Simulation summary

Within r2SCAN+rVV10, Ag(001) on PbF2(110) (fluorite structure) is found to have an interfacial distance of 2.67 Å. P-6m2 WN(10-10) on P-4m2 CdZnTe2(001) [zincblende (100)] was studied in r2SCAN+rVV10 (remark: this method failed a lab check: work of separation), where its work of interfacial separation equals 0.377 J m⁻². Within r2SCAN+rVV10, Cu(111) on TaN-ended Ta2N(10−11) (ε-Fe2N structure) is found to have a work of separation (WoS) of 2.57 J m⁻², a work of adhesion Wad (at most 2γ_metal) of 2.57 J m⁻², a wetting angle θ of 67.4 deg and an interfacial distance of 1.98 Å. Within r2SCAN+rVV10, an orthorhombic ZrSi (010)/fcc Rh (100) stack, coincidence cell 2 is found to have a work of interfacial separation of 4.91 J m⁻², a shortest film–substrate distance of 2.25 Å and a contact potential across the interface of -0.618 eV. rhombohedral TiNb3O6 (10-11) grown on cubic AgCl (110) was studied in r2SCAN+rVV10 with HSE06 band edges, where its valence band offset Ev(TiNb3O6) − Ev(AgCl) equals 0.982 eV and its conduction band offset Ec(TiNb3O6) − Ec(AgCl) equals -0.0289 eV. a tetragonal Ba2ZrO4 (001)/cubic Tl2PtCl6 (100) stack was studied in r2SCAN+rVV10, where its work of interfacial separation equals 0.329 J m⁻², its shortest film–substrate distance equals 2.43 Å and its interface dipole equals -1.25 eV. a CsCl-type HoHg (110)/rhombohedral GaF3 (01-12) stack was studied in r2SCAN+rVV10, where its shortest film–substrate distance equals 2.07 Å and its interface dipole equals -3.55 eV. Within r2SCAN+rVV10 with HSE06 band edges, orthorhombic BaTiO3 (100) grown on cubic TiNiSn (110), coincidence cell 2 is found to have a valence band offset Ev(BaTiO3) − Ev(TiNiSn) of -2.95 eV and a conduction band offset Ec(BaTiO3) − Ec(TiNiSn) of -0.0338 eV.